Within PBEsol ΔSCF on r²SCAN geometries, Zn on Al's site next to interstitial Cu in alpha-Al2O3 [R-3c] (charge 0, atom: Cu with 6 O at 2.00 to 2.14 Å and 2 Al at 2.17 to 2.31 Å, part of the defect) (remark: such values missed their lab check, which had only other elements) is found to have a Cu 2p core-level binding energy shift relative to substitutional Cu on the Al site in charge state -2 of 2.37 eV.
A defect pair of a copper interstitial defect and a substitutional silicon impurity at the hafnium site in monoclinic hafnium oxide (charge +1, atom: Cu with 5 O at 1.93 to 2.21 Å, 1 Si at 2.34 Å and 1 Hf at 2.80 Å, part of the defect) was studied in PBEsol ΔSCF on r²SCAN geometries (remark: such values missed their lab check, which had only other elements), where its Cu 2p core-level binding energy shift relative to substitutional Cu on the Hf site in charge state -3 equals 2.42 eV.